Crystal, Symmetry, Case, Functional, Remark, Result, expt.
SrZn2TiTaN5, Cc, -, HSE06, -, calculated Eg 3.70 eV, -
SrGaO3, Pm-3m, -, "r²SCAN, quasi-harmonic to first order", -, "αV/3 at room temperature (r2SCAN) 12.4 ppm/K; mean αL (r²SCAN, 300–1000 K) 13.9 ppm/K; r2SCAN-calculated mean Grüneisen constant at room temperature 1.82; isochoric temperature derivative of pressure at room temperature from r2SCAN 5.48 MPa/K", -
Ba3LaAgMn2O9, P321, (10-11) facet, r2SCAN, -, E_surf 0.99 J/m2, -
α-GaO(OH), Pnma, carriers: electrons, "PBEsol, with the gap widened to HSE06's", -, optical dielectric constant ε∞ with the gap opened to match HSE06 3.4; static relative permittivity εr with the bandgap opened to match HSE06 10.3, -
BiRh3S6, P-31c, -, r2SCAN, -, shear modulus G 37 GPa; Young's modulus 95 GPa, -
rocksalt thulium monosulfide, -, (100) facet, r²SCAN+rVV10, -, E_surf 0.88 J/m2, -
O3-type NaVS2, -, -, r²SCAN+rVV10, -, shear modulus G 40 GPa; Young's modulus 100 GPa, -
Sc2RhN, I4mm, -, r2SCAN, -, formation energy -1.53 eV per atom, -
zircon-type scandium phosphate, -, temperature: 300, r2SCAN, -, "lattice thermal conductivity along the c axis at room temperature (BTE, r2SCAN) 22.27 W m⁻¹ K⁻¹", -
tetragonal TiIr, -, -, r2SCAN, -, shear modulus G 90 GPa; Young's modulus 240 GPa, -
LaY2Si6N11, P4bm, -, r2SCAN, -, ε∞ (r2SCAN) 4.91, -
Pb3ZnO4, P213, (110) facet, r2SCAN, -, IP 5.74 eV, -
Ag2Cr3Hf4Si3O24, R32, -, r2SCAN, without LO-TO splitting, highest optical phonon frequency at Γ 1087 cm^-1, -
HfZn2In, P4/mmm, -, r2SCAN, -, transport spin polarization (negative if minority spins dominate) 0.00 %; minimum plasma energy ħω_p over all directions 5.01 eV; ħω_p (largest principal component) 5.47 eV; ρλ figure of merit 15.5 10⁻¹⁶ Ω m²; best-axis ρλ product 13.2 10⁻¹⁶ Ω m²; (ρλ)_max (worst axis) 17.1 10⁻¹⁶ Ω m², -
Ti2TlC, P63/mmc, (10-11) surface, r2SCAN, -, E_surf 1.89 J/m2, -
Dy9H11S8, R-3m, -, "r²SCAN+rVV10 with independent particles and HSE06's gap, at long wavelengths", -, independent-particle birefringence Δn in the long-wavelength limit 0.106; independent-particle refractive index in the long-wavelength limit 2.58, -
NiCr2O7, I41/a, -, r²SCAN+U, -, calculated density 2.58 g/cm^3; decomposition energy (negative if stable) 44 meV atom⁻¹, -
ordered Hg0.75Zn0.25S, P3121, -, HSE06, -, calculated Eg 1.37 eV, -
Y2MoRu3, R-3m, -, r2SCAN, -, calculated density 8.78 g/cm^3; decomposition energy (negative if stable) -23 meV atom⁻¹; cohesive energy of the solid 5.75 eV per atom; total density of states (TDOS) at EF 0.66 per eV per atom, -
CsRhTe2, R-3m, -, r²SCAN+rVV10, -, calculated density 6.69 g/cm^3; decomposition energy (negative if stable) 33 meV atom⁻¹; cohesive energy of the solid 3.60 eV per atom, -
Sc2S3 (scandium(III) sulfide), C2/m, -, HSE06, -, calculated Eg 1.68 eV, Sc2S3 (Fddd): band gap = 2.8 eV
Sc3BiSb2, Immm, spin-orbit: if heavy, "Ziman's formula (on r²SCAN's electron-phonon coupling, with PBEsol's spin-orbit correction)", -, "temperature coefficient of the phonon-limited resistivity at room temperature (r2SCAN, with any spin-orbit correction) 0.368 % per K", -
Lu2Sn2O7 (lutetium stannate), P41212, -, HSE06, -, volume per atom 14.2 Å^3/atom, -
α-MnSe, Fm-3m, -, r²SCAN+U, -, net spin moment 0.00 μ_B/atom, -
AgCuInGaTe4, I-4, temperature: 300, r²SCAN+rVV10, -, "lattice thermal conductivity along the c axis at room temperature (BTE, r2SCAN) 3.22 W m⁻¹ K⁻¹", -
MgZr2H6, P-3m1, spin-orbit: if heavy, r2SCAN, -, "r2SCAN resistivity of a square wire of width 8 nm at room temperature, including any spin-orbit correction 28.4 μΩ·cm", -
Ca2Cu9Au, P-6m2, -, r2SCAN, -, formation energy -0.17 eV per atom, -
Rb4Au3Br, P4/mmm, -, "PBEsol, with HSE06's band energies", -, "p-type weighted mobility μp(md*/m0)^(3/2) 11 cm²/(V s); basal-plane hole mobility (tetragonal, trigonal or hexagonal crystal) 87 cm²/(V s)", -
MgZn7O8, P3m1, -, HSE06, -, "HSE06 lattice thermal conductivity in the a direction at room temperature from the phonon BTE 33.28 W m⁻¹ K⁻¹; lattice contribution to the thermal conductivity along b at room temperature (Boltzmann transport, HSE06 hybrid functional) 33.28 W m⁻¹ K⁻¹; c-axis lattice thermal conductivity at room temperature from the Boltzmann transport equation with HSE06 37.09 W m⁻¹ K⁻¹; phonon mean free path at 50% cumulative lattice thermal conductivity at room temperature (BTE, HSE06) 206.7 nm; HSE06-BTE average κ_lat at room temperature with no isotope scattering 37.27 W m⁻¹ K⁻¹; 4ph share of the total scattering rate of heat-carrying phonons at room temperature (HSE06 phonon BTE) 8.0 %", -
Mg4Hf3Zr9C3N13, R3m, -, r2SCAN, -, ratio of the second-largest to the largest principal plasma energy 1; solar absorptance of a flat surface 52 %; luminous transmittance in daylight (200 nm film) 8 %; LSPR quality factor −ε′/ε″ (λ = 555 nm) 0.00; reflectance at 555 nm 9 %; reflectance difference between polarizations at 555 nm 0 points, -
TiW3Si8, P4/mmm, -, HSE06, -, calculated Eg 0.00 eV, -
Ti3WC4, P63/mmc, -, r2SCAN, -, net spin moment 0.00 μ_B/atom, -